Computed values

We ran r2SCAN ΔSCF on r2SCAN+rVV10 geometries on a Cl atom (bonded to Mo; one of 2 alike) of intact adsorbed MoO2Cl2 on F/AlN(0001) at θ = 0.75 F per surface Al (adsorption density 1.00 nm⁻²) (remark: not checked against measurements; the slab has an unscreened polarization field; a bond of the surface opens) and found that its initial-state contribution to the Cl 2p3/2 core-level shift relative to Cl bonded to Mo in gas-phase MoO2Cl2 is 0.85 eV. We ran r2SCAN ΔSCF on r2SCAN+rVV10 geometries on a Cl atom (in Cl2MoO2; bonded to Mo; one of 2 alike) of reacted MoO2Cl2 (turned into Cl3MoO2 (with Cl from the slab, on Si)) on (100)-oriented Si0.5Ge0.5 in the 2×1 dimer reconstruction with one chemisorbed Cl at every dimer atom (adsorption density 0.82 nm⁻²) (remark: not checked against measurements; one random arrangement of the alloy; other products may be lower) and found that its initial-state contribution to the Cl 2p3/2 core-level shift relative to Cl bonded to Mo in gas-phase MoO2Cl2 is -0.42 eV.